| Formula | System | Method | Remark | Free-surface segregation energy from its most stable form, off the lattice sites beside an empty Ni site, in bulk NiSi2 (negative if bound) (solute on the NiSi2 fracture surface) [eV] |
|---|---|---|---|---|
| Ti substituting for Ni at the coincidence interface of Si-terminated NiSi2(111) with O-terminated α-quartz SiO2(0001) | one solute atom per 0.88 nm², matched at 7:4 surface cells, rotated by 19.1°, SiO2 strained by 2.4% and 2.4% | DFT (r2SCAN) | not checked against measurements; an idealized interface, with no sites tried inside the SiO2; the partner has distorted; the two sides sheared, so it depends on the coverage; the conductor would break within itself first; the bare oxygen-rich face may have a lower form | -3.15 |